Calculated properties

* orthorhombic CuAl3 (Cmmm): PBEsol polycrystalline shear wave velocity 3.541 km s⁻¹, θD from elastic constants 481.4 K
* wurtzite InAs: GFN1-xTB (tight binding) polycrystalline shear wave velocity 1.633 km s⁻¹, θD from elastic constants 180.3 K; vs experimental value: InAs (F-43m): transverse speed of sound 2.35 km/s, Debye temperature 249 K (bulk value)
* wurtzite GaP (P63mc): LAK polycrystalline shear wave velocity 4.150 km s⁻¹, θD from elastic constants 495.1 K; vs experimental value: GaP (F-43m): transverse speed of sound 3.75 km/s; GaP (sphalerite, F-43m): Debye temperature 446 K
* In2GaAlSb4 (Pmm2): LDA polycrystalline shear wave velocity 2.223 km s⁻¹, θD from elastic constants 235.1 K
* hexagonal In3P2As (P63mc): GFN1-xTB (tight binding) polycrystalline shear wave velocity 2.084 km s⁻¹, θD from elastic constants 232.3 K
* orthorhombic SiSn (I212121): r2SCAN polycrystalline shear wave velocity 3.030 km s⁻¹, θD from elastic constants 333.8 K
* monoclinic Al2TaNbO8 (Cm): PBEsol polycrystalline shear wave velocity 3.861 km s⁻¹, θD from elastic constants 565.6 K
* wurtzite AlSb: PBEsol polycrystalline shear wave velocity 2.588 km s⁻¹, θD from elastic constants 278.8 K; vs experimental value: AlSb (F-43m): transverse speed of sound 2.84 km/s; AlSb (zincblende, F-43m): Debye temperature 292 K (300 K)